Simulation summary

Formula	Space group	System	Method	Result
Rb3NbO8	I-42m	-	HSE06@PBE	calculated direct band gap 5.244 eV
Y2AlGaO6	R3	-	PBEsol	ΔHf -3.11 eV per atom
ordered Zr0.5Ti0.5O2	I-4m2	-	PBE	lowest ω_opt(Γ) (< 0 if imaginary) -168.5 1/cm; mean high-frequency relative permittivity 5.591
ordered In1.5Ga0.5O3	R3	-	CHGNet 0.3.0 (machine-learned potential)	volume per atom 12.4 Å^3/atom
W4Ag3	Fmm2	-1.5% uniaxial strain along [001]	r2SCAN	volume per atom 16.3 Å^3/atom
Cs2LiGaH4F2	C2/m	+1% uniaxial strain along [001]	PBEsol	static k value 9.3
TiTa2Nb3N6	Cm	-	LAK	average DOS within approximately ±0.4 eV of the Fermi level 0.323 states/eV per atom
PdAuSn2	P-3m1	-1.5% uniaxial strain along [0001]	PET-OMat-S (machine-learned potential)	volume per atom 22.1 Å^3/atom